Simulation summary

Formula; System; Theory; Remark; Result
4H-carborundum; fluorine interstitial adjacent to a titanium dopant on a silicon site, 4H polytype, charge 0, spin 1/2, on the quasi-cubic site of Si, about Cs symmetry, nucleus: C with 4 Si at 1.86 to 1.89 Å, 3.89 Å from the atom with the most spin, mean of 2 alike; HSE06; this charge is never the stable one; "isotropic ¹³C hyperfine coupling a 11.6 MHz; axial ¹³C hyperfine coupling b (A∥ = a + 2b) 0.93 MHz; net spin on the atom (in its Voronoi cell) 0.009 electrons; net s spin on the atom (in its PAW sphere) 0.002 electrons; net p spin on the atom (in its PAW sphere) 0.004 electrons"
cubic diamond (carbon); cadmium on a lattice site, charge +1, spin 3/2, about Td symmetry, nucleus: C with 4 C at 1.49 to 1.56 Å, 1.49 Å from the atom with the most spin, mean of 12 alike; PBEsol on HSE06 geometries; -; "isotropic ¹³C hyperfine coupling a -3.82 MHz; axial ¹³C hyperfine coupling b (A∥ = a + 2b) 0.86 MHz; net spin on the atom (in its Voronoi cell) 0.018 electrons"